DFT results

[r2SCAN+rVV10] an O vacancy near the interface of amorphous Al2O3 on monolayer MoS2, 1.5 Å into the amorphous Al2O3 from interface 1, at a site bonded to 3 Al (remark: one site in one model; one charge is only metastable; includes a wider rearrangement of the stack; not converged with the cell's size; a lower structure may be missing; the same calculation in HSE06 missed its lab check): transition level above valence band of monolayer MoS2 (+2/0) = 2.55 eV
[HISS] interstitial H defect in the near-interface region of an amorphous SiO₂/monolayer MoS₂ stack, 0.4 Å into monolayer MoS₂ from interface 1, bonded to 1 O in charge state +1 and to 1 S in charge state -1 (remark: one site in one model; a metastable level in HSE06; includes a wider rearrangement of the stack; its depth differs with its charge; the same calculation in HSE06 missed its lab check): transition level above valence band of monolayer MoS2 (+1/0) = 1.74 eV